First-principles data

bixbyite In2O3 (space group Ia-3), C on O's site next to interstitial H, charge 0, spin 1/2, about C1 symmetry, nucleus: H with 1 C at 1.10 Å, part of the defect, 1.1 Å from the atom with the most spin by HSE06 hybrid DFT (remark: this charge is never the stable one) → smallest-magnitude principal value of the ¹H hyperfine tensor -9.58 MHz, ¹H principal hyperfine coupling constant (intermediate in magnitude) -35.4 MHz, ¹H principal hyperfine coupling constant (largest in magnitude) -69.7 MHz